{"compound": "wurtzite GaN", "space_group": "P63mc", "system": "Mn on Ga's site next to interstitial Be, charge +2, spin 2, about Cs symmetry, nucleus: Ga with 4 N at 1.94 to 1.98 Å, 3.15 Å from the atom with the most spin, mean of 2 alike", "method": "PBEsol on HSE06 geometries", "quadrupole coupling eQVzz/h of ⁶⁹Ga [MHz]": 8.84, "net spin on the atom (in its Voronoi cell) [electrons]": 0.004}